Computed values

formula & system & functional & remark & lower bound of log10 of the Mo(110)-to-hydroxylated-SiC uptake-rate ratio at 250 °C & lower bound of log10 of the Mo(110)-to-hydroxylated-SiC uptake-rate ratio at 400 °C & lower bound of log10 of the Mo(110)-to-hydroxylated-SiC uptake-rate ratio at 550 °C & upper bound on log10 of the Mo(110):hydroxylated SiC uptake-rate ratio at 250 °C & upper bound on log10 of the Mo(110):hydroxylated SiC uptake-rate ratio at 400 °C & upper bound on log10 of the Mo(110):hydroxylated SiC uptake-rate ratio at 550 °C \\
\hline
bare Mo(110) versus 4H-SiC(0001), with one OH on each top Si atom & initial uptake of MoO2Cl2 after the inhibitor aniline (100 Pa; a full layer wherever it stays), p$_{precursor}$ = 10 Pa & transition-state theory on rev-vdW-DF2//r2SCAN+rVV10 (no better than guessing on published processes) & this method missed its lab check on sticking probabilities; first steps on ideal surfaces, not a film's selectivity; the limits are for a further step that takes 1 s or no time; this approach missed its lab check on selectivity; uptake on Mo(110) may be too high; uptake on hydroxylated SiC is rough & -2.2 & -1.5 & -1.1 & 7.8 & 6.3 & 5.3 \\